Formula, Space group, System, Theory, Remark, Bulk modulus [GPa]
HgBaSbH, "P4/nmm, no. 129", -, PBEsol, -, 41
PtCuF6, "R-3, no. 148", -, SevenNet-0 (machine-learned potential), -, 32
Cu2AuAgSr2Si4, "C222, no. 21", -, HSE06, -, 84
AuCaSrP, "F-43m, no. 216", -, PET-OMAD-S (machine-learned potential), -, 54
Cd7Se5Te2, "R3m, no. 160", -, Stillinger-Weber (force field), -, 49
HgCaSrP2, "Cmc2_1, no. 36", -, PET-MAD-S 1.6 (machine-learned potential), -, 49
Sn2Zn4AuCuCa2, "Amm2, no. 38", -, PET-OMAD-S (machine-learned potential), -, 64
Al2AuAgO4, "P-6m2, no. 187", "m/n superlattice, m = 1, n = 1", PBEsol, -, 182
InScY, "P4/nmm, no. 129", -, PBEsol, -, 62
Al2PAs, R3m, -, GFN1-xTB (tight binding), -, 69
CsKS2, Imm2, -, SevenNet-0 (machine-learned potential), -, 14
Pt2PdB, Imma, -, PBEsol, -, 220
SnCu2Mg2Sb, "P-4m2, no. 115", -, PET-OMAD-S (machine-learned potential), -, 69
Al5Ni, "C2/m, no. 12", -, PBEsol, -, 107
ScYSi, "I4/mmm, no. 139", -, PBEsol, -, 77
HfY2As3, "P-3m1, no. 164", -, HSE06, -, 98
SnSi5C6, "C222, no. 21", -, PBEsol, -, 204
La2RhGa, Amm2, -, SevenNet-l3i5 (machine-learned potential), doubtful: it relaxed to a cell whose proportions differ from the given one's by over 8%, 65
PtRu2Hf3, "P4/mmm, no. 123", -, PET-OMat-S (machine-learned potential), -, 185
BaCuSn, P4/nmm, -, HSE06, -, 33
Sn2AlYMg, "P3m1, no. 156", -, PET-OMat-S (machine-learned potential), -, 50
Ca2SbBr, P4/mmm, -, MACE-MPA-0 (machine-learned potential), -, 36
TaHfSi, "Fmmm, no. 69", -, PBEsol, -, 185
MoTi2Cd, "P4/mmm, no. 123", -, PBEsol, -, 130